Within transition-state theory on r2SCAN+rVV10, the reaction Hf(OtBu)4 → C16H35HfO4* + H* (by C-H scission; Hf(OtBu)4 = tetrakis(tert-butoxo)hafnium) at a full inhibitor layer of trimethoxy(propyl)silane (bound by Si(nPr)(OMe)3 → SiC6H15O3* + ½ H2; 1.9 per nm²) on bare Ru(0001) surface (surface cell area 1.57 nm², p = 10 Pa) (remark: not checked against measurements; an unconfirmed saddle; assumes that the H is carried off; the inhibitors move aside, over an unknown barrier; with estimated vibrations) is found to have a log10 of the site-normalised net rate (s⁻¹) at 150 °C, parallel reactions not considered of -8.7, a log10 of the site-normalised net rate (s⁻¹) at 250 °C, parallel reactions not considered of -8.2 and a log10 of the site-normalised net rate (s⁻¹) at 350 °C, parallel reactions not considered of -7.7.
Within transition-state theory on ωB97M-V//r2SCAN+rVV10, the reaction [C2H3O2]* + Ru(EtCp)(NC4H4) → EtCp* + [C2H3O2]Ru(NC4H4) (Ru(EtCp)(NC4H4) = (ethylcyclopentadienyl)(pyrrolyl)ruthenium) at a full inhibitor layer of acetic acid (bound by AcOH + OH* → C2H3O2* + H2O; 3.4 per nm²), less one molecule per cell, on amorphous SiO2 with 4.1 OH per nm² (1.45 nm² cell, gas at 10 Pa) (remark: not checked against measurements; from a constrained structure, not a true saddle; one patch of a glass that a learned potential made; the slab has a lower form; with estimated vibrations) is found to have a log10 of the site-normalised net rate (s⁻¹) at 150 °C, parallel reactions not considered of -34.1, a log10 of the site-normalised net rate (s⁻¹) at 250 °C, parallel reactions not considered of -28.0 and a log10 of the site-normalised net rate (s⁻¹) at 350 °C, parallel reactions not considered of -23.8.
Within transition-state theory on ωB97M-V//r2SCAN+rVV10, the reaction Ge2H6 → Ge2H5* + H* (with the H going to the surface's N, opening one of the surface's Si-N bonds) on amorphous Si3N4 surface with 4.3 NH2 nm⁻² and 4.3 NH nm⁻² (surface cell area 1.16 nm², p = 10 Pa) (remark: r2SCAN+rVV10 missed its lab check on sticking probabilities; its edge-sharing tetrahedra may be unusually reactive; one patch of a glass that a learned potential made; the product can fall back, so it assumes a further step that takes 1 s; the slab has a lower form; with estimated vibrations) is found to have a log10 of the site-normalised net rate (s⁻¹) at 150 °C, parallel reactions not considered of -12.5, a log10 of the site-normalised net rate (s⁻¹) at 250 °C, parallel reactions not considered of -12.5, a log10 of the site-normalised net rate (s⁻¹) at 350 °C, parallel reactions not considered of -12.5 and a log10 of the site-normalised net rate (s⁻¹) at 450 °C, parallel reactions not considered of -12.5.
Within transition-state theory on rev-vdW-DF2//r2SCAN+rVV10, the reaction HfCp(NMe2)3 → C11H22HfN3* + H* (by C-H scission; HfCp(NMe2)3 = (cyclopentadienyl)tris(dimethylamido)hafnium) at a full inhibitor layer of methanesulfonic acid (bound by MeSO3H → CH3SO3* + ½ H2; 6.1 per nm²) on bare W(110) (1.48 nm² cell, gas at 10 Pa) (remark: not checked against measurements; a product has no bond to the surface, and might desorb; an inhibitor lifts off the surface, over an unknown barrier; an unconfirmed saddle; assumes that the H is carried off; includes a rearrangement of the surface; the inhibitors move aside, over an unknown barrier; with estimated vibrations) is found to have a log10 of the site-normalised net rate (s⁻¹) at 150 °C, parallel reactions not considered of -13.3, a log10 of the site-normalised net rate (s⁻¹) at 250 °C, parallel reactions not considered of -12.1 and a log10 of the site-normalised net rate (s⁻¹) at 350 °C, parallel reactions not considered of -11.3.
Within transition-state theory on optB88-vdW//r2SCAN+rVV10, the reaction O-H* + MoOF4 → O-MoF4(OH)* on OH-terminated amorphous HfO2 (6.7 OH nm⁻²) (surface cell area 1.19 nm², p = 10 Pa) (remark: r2SCAN+rVV10 missed its lab check on sticking probabilities; a higher saddle may lie on the way; includes a rearrangement of the surface; one patch of a glass that a learned potential made; other bonds change too; the adsorbed molecule has a nearly broken bond; the product can fall back, so it assumes a further step that takes 1 s; the saddle may be that of another motion; with estimated vibrations) is found to have a log10 of the site-normalised net rate (s⁻¹) at 150 °C, parallel reactions not considered of -14.7, a log10 of the site-normalised net rate (s⁻¹) at 250 °C, parallel reactions not considered of -12.0, a log10 of the site-normalised net rate (s⁻¹) at 350 °C, parallel reactions not considered of -10.2 and a log10 of the site-normalised net rate (s⁻¹) at 450 °C, parallel reactions not considered of -8.9.
Within transition-state theory on HSE06-D3(BJ)//r2SCAN+rVV10, the reaction [C5H9O2]* + MoO2Cl2 → Cl* + [C5H9O2]MoO2Cl* at a full inhibitor layer of pivalic acid (bound by tBuCOOH + OH* → C5H9O2* + H2O; 3.6 per nm²) on OH-terminated amorphous Al2O3 (7.2 OH nm⁻²) (surface cell area 1.11 nm², p = 10 Pa) (remark: not checked against measurements; a higher saddle may lie on the way; an unconfirmed saddle; one patch of a glass that a learned potential made; the product can fall back, so it assumes a further step that takes 1 s; the slab has a lower form; with estimated vibrations) is found to have a log10 of the site-normalised net rate (s⁻¹) at 250 °C, parallel reactions not considered of -21.7, a log10 of the site-normalised net rate (s⁻¹) at 400 °C, parallel reactions not considered of -19.8 and a log10 of the site-normalised net rate (s⁻¹) at 550 °C, parallel reactions not considered of -18.6.
Within transition-state theory on rev-vdW-DF2//r2SCAN+rVV10, the reaction [C4H12NSi]* + Zr(NMe2)4 → NMe2* + [C4H12NSi]Zr(NMe2)3* (Zr(NMe2)4 = tetrakis(dimethylamido)zirconium) at a full inhibitor layer of bis(dimethylamino)dimethylsilane (bound by SiMe2(NMe2)2 → SiC4H12N* + C2H6N*; 1.1 per nm²) on clean TiN(100) surface (surface cell area 1.78 nm², p = 10 Pa) (remark: not checked against measurements; a higher saddle may lie on the way; from a constrained structure, not a true saddle; other bonds change too; the product can fall back, so it assumes a further step that takes 1 s; with estimated vibrations) is found to have a log10 of the site-normalised net rate (s⁻¹) at 150 °C, parallel reactions not considered of -34.6, a log10 of the site-normalised net rate (s⁻¹) at 250 °C, parallel reactions not considered of -29.7 and a log10 of the site-normalised net rate (s⁻¹) at 350 °C, parallel reactions not considered of -27.8.
Within transition-state theory on r2SCAN+rVV10, the reaction [CH3S]* + HfCl4 → Cl* + [CH3S]HfCl3 at a full inhibitor layer of methanethiol (bound by MeSH → CH3S* + ½ H2; 6.1 per nm²), less one molecule per cell, on bare Cu(111) (1.48 nm² cell, gas at 10 Pa) (remark: not checked against measurements; no saddle was found; the products lie above the transition state; with estimated vibrations) is found to have a log10 of the site-normalised net rate (s⁻¹) at 150 °C, parallel reactions not considered of -10.7, a log10 of the site-normalised net rate (s⁻¹) at 250 °C, parallel reactions not considered of -5.2 and a log10 of the site-normalised net rate (s⁻¹) at 350 °C, parallel reactions not considered of -1.4.